DFT results

Within DFT-HSE06, a (001)-cut slab of Cd₄MgO₅ (t ≈ 9 Å, outermost Cd atoms replaced with Ca) is found to have a calculated smallest direct gap of 3.178 eV.